Simulation summary

With HSE, we obtain for substitutional Cl at the O site in amorphous InGaZnO₄ quenched at 270 K/ps (site mean) (remark: a learned potential made the glass; not checked against measurements; some of its traps are shallow in r2SCAN, and may ionise in a larger cell) a (1+/1-) CTL below the CBM of -0.52 eV.